Calculated properties

Crystal	System	Functional	Remark	Shortest Si-Mo distance (adsorbate Si, surface Mo) [Å]	d_min(Si_ads-Si_surf) [Å]	d(Si–Br) in the adsorbate [Å]
SiBr on the Si-terminated (110) surface of Mo3Si precovered with 11.8 O/nm²	supercell area of 1.35 nm²	rev-vdW-DF2	the surface itself rearranges; the layer has a lower arrangement that the search missed	2.46	2.48	2.21